* ordered In0.4Al0.6P in I-4m2, no. 119: PET-OMAD-S (machine-learned potential) elastic stiffness c44 45.69 GPa, isotropic Poisson ratio (VRH) 0.297, empirically estimated Vickers hardness 5.339 GPa, longitudinal sound velocity vl (polycrystalline) 5.945 km s⁻¹, isotropic aggregate VS 3.193 km s⁻¹, Debye temperature from elastic constants 377.2 K
* BiBr6CsSr in P312, no. 149: PET-OMat-S+D3(BJ) (machine-learned potential) elastic stiffness c44 4.57 GPa, isotropic Poisson ratio (VRH) 0.348, longitudinal sound velocity vl (polycrystalline) 1.917 km s⁻¹, isotropic aggregate VS 0.924 km s⁻¹, Debye temperature from elastic constants 88.47 K
* Li2NaSb in R3m, no. 160: MACE-MPA-0 (machine-learned potential) elastic stiffness c44 7.73 GPa, isotropic Poisson ratio (VRH) 0.229, longitudinal sound velocity vl (polycrystalline) 4.100 km s⁻¹, isotropic aggregate VS 2.430 km s⁻¹, Debye temperature from elastic constants 272.5 K
* AlBiCdS in R3m, no. 160: MACE-MPA-0+D3(BJ) (machine-learned potential) elastic stiffness c44 14.64 GPa, isotropic Poisson ratio (VRH) 0.380, longitudinal sound velocity vl (polycrystalline) 3.680 km s⁻¹, isotropic aggregate VS 1.622 km s⁻¹, Debye temperature from elastic constants 179.2 K
* SiZn2 in Fm-3m, no. 225: PBEsol elastic stiffness c44 30.86 GPa, isotropic Poisson ratio (VRH) 0.366, longitudinal sound velocity vl (polycrystalline) 4.638 km s⁻¹, isotropic aggregate VS 2.130 km s⁻¹, Debye temperature from elastic constants 281.3 K
* As2Se4Sn in R-3m, no. 166: rVV10 elastic stiffness c44 31.39 GPa, isotropic Poisson ratio (VRH) 0.251
* AsNi5Si in P4/mmm, no. 123: PET-OMat-S (machine-learned potential) elastic stiffness c44 103.4 GPa, isotropic Poisson ratio (VRH) 0.321, longitudinal sound velocity vl (polycrystalline) 5.949 km s⁻¹, isotropic aggregate VS 3.054 km s⁻¹, Debye temperature from elastic constants 446.5 K
* Ag2Pd3PtS6 in P-3m1, no. 164: PBEsol elastic stiffness c44 14.45 GPa, highest phonon frequency at q = 0 for the cell used in the calculation 348.9 cm^-1, ΔH_mix relative to Pd2AgS3 (P-3m1) and Pt2AgS3 (P-3m1) -2.457 meV atom⁻¹, isotropic Poisson ratio (VRH) 0.367, longitudinal sound velocity vl (polycrystalline) 3.761 km s⁻¹, isotropic aggregate VS 1.723 km s⁻¹
* ordered Hf0.5Ti0.5NiGe2 in P4mm, no. 99: PET-OMat-S (machine-learned potential) elastic stiffness c44 82.18 GPa, isotropic Poisson ratio (VRH) 0.273, longitudinal sound velocity vl (polycrystalline) 4.910 km s⁻¹, isotropic aggregate VS 2.744 km s⁻¹, Debye temperature from elastic constants 365.8 K
* AgMgNaSiTe4 in I-4, no. 82: PET-OMat-S (machine-learned potential) elastic stiffness c44 11.45 GPa, isotropic Poisson ratio (VRH) 0.379, longitudinal sound velocity vl (polycrystalline) 3.042 km s⁻¹, isotropic aggregate VS 1.343 km s⁻¹, Debye temperature from elastic constants 139.7 K
* GaPt2Zn in I4/mmm, no. 139: PET-OMat-S (machine-learned potential) elastic stiffness c44 47.60 GPa, isotropic Poisson ratio (VRH) 0.374, longitudinal sound velocity vl (polycrystalline) 4.011 km s⁻¹, isotropic aggregate VS 1.800 km s⁻¹, Debye temperature from elastic constants 245.9 K
* PtSc3Si2Y3 in P-62m, no. 189: PET-MAD-S 1.6 (machine-learned potential) elastic stiffness c44 52.79 GPa, isotropic Poisson ratio (VRH) 0.293, longitudinal sound velocity vl (polycrystalline) 4.911 km s⁻¹, isotropic aggregate VS 2.656 km s⁻¹, Debye temperature from elastic constants 311.8 K
* MnNi2 in Fd-3m: PBEsol (remark: not the ground state) elastic stiffness c44 107.5 GPa, maximum atom-resolved spin moment 3.654 μB, isotropic Poisson ratio (VRH) 0.280, longitudinal sound velocity vl (polycrystalline) 6.068 km s⁻¹, isotropic aggregate VS 3.353 km s⁻¹, Debye temperature from elastic constants 490.5 K
* Cs2MgPbS4 in I-42m, no. 121: PET-OMAD-S (machine-learned potential) elastic stiffness c44 9.60 GPa, isotropic Poisson ratio (VRH) 0.257, longitudinal sound velocity vl (polycrystalline) 2.916 km s⁻¹, isotropic aggregate VS 1.667 km s⁻¹, Debye temperature from elastic constants 178.8 K
* CaCdSi in P6_3/mmc, no. 194: HISS elastic stiffness c44 33.92 GPa, isotropic Poisson ratio (VRH) 0.204, longitudinal sound velocity vl (polycrystalline) 4.896 km s⁻¹, isotropic aggregate VS 2.987 km s⁻¹, Debye temperature from elastic constants 341.7 K
* KB2NbO6 in R-3: SevenNet-l3i5 (machine-learned potential) elastic stiffness c44 11.96 GPa, isotropic Poisson ratio (VRH) 0.229
* As2Br2O6Ti in P-3, no. 147: SevenNet-0+D3(BJ) (machine-learned potential) elastic stiffness c44 24.90 GPa, isotropic Poisson ratio (VRH) 0.263
* Zr2RuZn in P4/mmm: PET-OMat-S (machine-learned potential) elastic stiffness c44 45.86 GPa, isotropic Poisson ratio (VRH) 0.332, longitudinal sound velocity vl (polycrystalline) 4.932 km s⁻¹, isotropic aggregate VS 2.472 km s⁻¹, Debye temperature from elastic constants 314.4 K
* CdInLa2 in P4/mmm, no. 123: PET-MAD-S 1.6 (machine-learned potential) elastic stiffness c44 24.04 GPa, isotropic Poisson ratio (VRH) 0.410
* LiZrRhSi in F-43m: BEEF-vdW elastic stiffness c44 96.03 GPa, isotropic Poisson ratio (VRH) 0.295, longitudinal sound velocity vl (polycrystalline) 6.081 km s⁻¹, isotropic aggregate VS 3.281 km s⁻¹, Debye temperature from elastic constants 443.8 K
* Nb4Ti in R-3m, no. 166: MACE-MPA-0 (machine-learned potential) elastic stiffness c44 26.37 GPa, isotropic Poisson ratio (VRH) 0.460, longitudinal sound velocity vl (polycrystalline) 4.525 km s⁻¹, isotropic aggregate VS 1.229 km s⁻¹, Debye temperature from elastic constants 159.0 K
* KSiTl in P-6m2, no. 187: PET-MAD-S 1.6 (machine-learned potential) elastic stiffness c44 10.76 GPa, isotropic Poisson ratio (VRH) 0.213, longitudinal sound velocity vl (polycrystalline) 3.213 km s⁻¹, isotropic aggregate VS 1.940 km s⁻¹, Debye temperature from elastic constants 201.3 K
* Al2LaMg6 in P4/mmm, no. 123: PET-MAD-S 1.6 (machine-learned potential) elastic stiffness c44 34.76 GPa, isotropic Poisson ratio (VRH) 0.289, longitudinal sound velocity vl (polycrystalline) 5.494 km s⁻¹, isotropic aggregate VS 2.993 km s⁻¹, Debye temperature from elastic constants 347.4 K
* CsTe2Y in R3m, no. 160: PET-OMat-S+D3(BJ) (machine-learned potential) elastic stiffness c44 18.20 GPa, isotropic Poisson ratio (VRH) 0.264, longitudinal sound velocity vl (polycrystalline) 3.146 km s⁻¹, isotropic aggregate VS 1.782 km s⁻¹, Debye temperature from elastic constants 175.0 K